isolated HF molecule on free-standing 1L h-BN with an 16-atom pyrene-type pore whose 10 rim atoms are each bonded to one H, two-sided asymmetry of the relaxed defect, with one side defined as upper by rev-vdW-DF2 on r²SCAN+rVV10 geometries (remark: r2SCAN+rVV10 missed its lab check on the few such cases measured; partly strain, at r2SCAN+rVV10's lattice constant) → barrier to pass through the sheet from its deepest physisorption well 0.102 eV